crystal, space group, system, method, result
SrLaMgTaO6, P21, (100) surface, r²SCAN, ionization energy 6.43 eV
CaPb2O2Br2, C2/m, -, HSE, theoretical energy band gap 3.39 eV